Crystal & Symmetry & System & Theory & Remark & Result \\
\hline
Te2As2S & R-3m & sheet, 3 layers & rVV10 & - & energy of cleavage 0.44 J/m² \\
BCoRh2Sc & P4/mmm, tetragonal & Ni_Rh, 1/12 substitution & DFT (r2SCAN) & - & ΔE_sub 0.75 eV \\
LaO4Sr & C2/m, monoclinic & - & optB88-vdW & - & D(E) averaged from about 0.4 eV below to about 0.4 eV above E_F 0.979 states/eV per atom \\
PtAuGa2 & - & (110) film, about 9 Å thick (on the ordered crystal's own axes), with In for the outermost Ga & MS1 & doubtful & D(E) averaged from about 0.2 eV below to about 0.2 eV above E_F 0.488 states/eV per atom \\
AuBi2Sb & R-3m, rhombohedral & neutral Va_Bi, 28-atom supercell & DFT (r2SCAN) & - & D(E) averaged from about 0.4 eV below to about 0.4 eV above E_F 0.464 states/eV per atom \\
AgCu3Pd6Sb2 & Cm, monoclinic & - & PET-OMAD-S (machine-learned potential) & - & B_0 150 GPa \\
CdCN2 & R-3m & Hf substituting for Cd, 1 in 8 & DFT-PBEsol & - & ΔE_sub -1.49 eV \\
Ga2S4Sb & I4/m, tetragonal & (100) facet, thickness t = 10.8 Å & DFT (r2SCAN) & - & D(E) averaged from about 0.2 eV below to about 0.2 eV above E_F 0.659 states/eV per atom \\
PSZr & C2/m, monoclinic & neutral Va_S, 30-atom supercell & DFT (LDA) & - & D(E) averaged from about 0.4 eV below to about 0.4 eV above E_F 0.225 states/eV per atom \\
ordered PtS1.5Se0.5 & P21/m, monoclinic & sheet, 2-layer & HSE06+D3 & - & ionization potential 5.98 eV \\
NiPS & P21/c, monoclinic & (010) facet, thickness t = 8.2 Å & SOGGA & doubtful: it includes the strain energy of another functional's geometry & surface energy 0.75 J/m² \\
As3Au6Cs2Rb4Sb & Pm, monoclinic & - & DFT (r2SCAN) & doubtful: it includes the strain energy of another functional's geometry & mixing energy relative to CsRb2Au3Sb2 and CsRb2Au3As2 in the R-3m structure 2.269 meV/atom \\